First-principles data

At the r²SCAN level, AlB2Hf2Rh5 [P4/mbm] shows an electronic density of states at the Fermi level N(EF) of 0.40 per eV per atom.
According to r2SCAN+rVV10, C4H6Cl4N2Te [P-1] has an E above hull of 273 meV/atom, a crystal binding energy relative to isolated atoms of 3.91 eV/atom, a ρ of 2.22 g/cm3 and a formation energy E_f calculated with spin–orbit coupling (SOC) of -0.247 eV/atom.